Simulation summary

r2SCAN run on Sc3Si2 in P4/mbm finished: mean interband ε″ (800–2500 nm) = 24
r2SCAN run on Rh4CoV4 in I4/mmm finished: mean interband ε″ (800–2500 nm) = 61
r2SCAN run on SnZnMg in P63mc finished: mean interband ε″ (800–2500 nm) = 19
r2SCAN run on Al2IrCr2B2 in Cmmm finished: mean interband ε″ (800–2500 nm) = 14
r2SCAN run on Mg2BaGeSi in I4mm finished: mean interband ε″ (800–2500 nm) = 12
r2SCAN run on BaSrCuGeSi2 in Fmmm finished: mean interband ε″ (800–2500 nm) = 13
r2SCAN run on InIr6Ti5 in Cmmm finished: mean interband ε″ (800–2500 nm) = 25
r2SCAN run on Sc8GeAs3Se4 in R-3m finished: mean interband ε″ (800–2500 nm) = 2.7